{"compound": "MgScTi₄Co₆", "space_group": "I4/mmm", "system": "at 5 GPa", "method": "r2SCAN", "density of states within about 0.4 eV of the Fermi energy [states/eV per atom]": 0.379, "spin polarization near the Fermi level [%]": 71.59, "largest single-site spin moment (m_max) [μ_B]": 1.102}
{"compound": "Fe₅Ge", "space_group": "P-3m1", "system": "+0.5% biaxial strain in the (11-20) plane", "method": "PBEsol", "computed electronic band gap [eV]": 0.0}
{"compound": "MnFeSn2", "space_group": "P4/mmm", "method": "PET-OMat-S (machine-learned potential)", "remark": "not the ground state", "K_0 [GPa]": 128}
{"compound": "Ti2Cr", "space_group": "I4/mmm", "method": "HSE06", "density of states within about 0.2 eV of the Fermi energy [states/eV per atom]": 0.878, "average Fermi velocity [10⁵ m/s]": 3.988}
{"compound": "FeIr2Al4", "space_group": "P42/mmc", "method": "BLYP", "remark": "doubtful: it includes the strain energy of another functional's geometry", "ΔE relative to the I4/mmm configuration [meV per atom]": -9.892}
{"compound": "VWB₄", "space_group": "Pmmm", "system": "-1% uniaxial strain along [100]", "method": "HSE06", "V/N [Å³/atom]": 8}
{"compound": "TiPtAl", "space_group": "P63/mmc", "method": "WC", "computed electronic band gap [eV]": 0.0}
{"compound": "CaTiF₆", "space_group": "Fm-3m", "system": "-1% biaxial strain in the (001) plane", "method": "r2SCAN", "remark": "doubtful", "orientationally averaged effective hole mass (harmonic average) [m_0]": 4.588}
{"compound": "chalcopyrite CuGaTe₂", "system": "+0.5% uniaxial strain along [110]", "method": "B1WC", "computed electronic band gap [eV]": 1.2, "expt.": "unstrained CuGaTe2 (chalcopyrite, I-42d): band gap = 1.24 eV"}
{"compound": "HfAgF₆", "space_group": "P4/mmm", "system": "P4/mmm order with 33% unlike pairs", "method": "LDA", "computed electronic band gap [eV]": 0.0}
{"compound": "Cu₂CdSnSe₄", "space_group": "Amm2", "method": "vdW-DF-C09", "density of states within about 0.4 eV of the Fermi energy [states/eV per atom]": 0.318}
{"compound": "TiBi", "space_group": "Pm-3m", "method": "OFR2", "V/N [Å³/atom]": 21}